First-principles data

compound; symmetry; theory; result
zinc silicate-II; -; G0W0 from r²SCAN, with spin-orbit coupling where it matters, at 300 K; density-of-states mass of the holes by G0W0 14.70 mₑ
RbTlAl2O4; Pbca, orthorhombic; r2SCAN; "shear modulus 41 GPa; Young's modulus 106 GPa"
Sc3Ni2Os4; I4_1/amd, tetragonal; r²SCAN, Reuss's bound at 300 K; Reuss bulk modulus at 300 K by r2SCAN 203.6 GPa
Bi3MgZn2O8; P-1, triclinic; r²SCAN, for the best-conducting or the mean polarisation; "photon energy at which transitions between bands give an ε2 of 1 for the best-conducting or the mean polarisation 1.38 eV; energy of the lowest plasmon for the best-conducting or the mean polarisation 0.64 eV"
BaOsIrB2; I-4m2; r²SCANh; formation energy -0.48 eV/atom
TlCu3Se2; C2/m; r²SCAN+rVV10; volume 19.2 Å³/atom
CdZn2TeBr4; I-4m2, tetragonal; r2SCAN; "density 4.50 g/cm³; cohesive energy 2.33 eV/atom"
AuGaO2; P6_3/mmc, hexagonal; r²SCAN+rVV10; bulk modulus 185 GPa